Simulation summary

Task: estimate the r2SCAN+rVV10 result for AlInAs2 (100) [zincblende (110)] on zinc-blende BN (110).
Answer: W_sep 0.251 J/m^2, d_min (film–substrate) 3.19 Å and interface dipole 0.104 eV

Task: estimate the r2SCAN+rVV10 with HSE06 band edges result for Fm-3m SrS(100) on I4/mmm Ba3In2O6(001).
Answer: Ev(SrS) - Ev(Ba3In2O6) 1.08 eV and Ec(SrS) - Ec(Ba3In2O6) 2.38 eV

Task: estimate the r2SCAN+rVV10 with HSE06 band edges result for the Nb2AlC (10-10)/BaGeF6 (11-20) contact (remark: this method failed a lab check: a barrier's change between two metals on one substrate).
Answer: Schottky barrier height for electrons 1.19 eV and Schottky barrier height for holes 7.36 eV

Q: What does r2SCAN+rVV10 give for Pt (100) on ErSb (100)?
A: The W_sep is 3.39 J/m^2, the d_min (film–substrate) is 2.63 Å and the contact potential difference Φ(Pt) − Φ(ErSb) is 1.71 eV.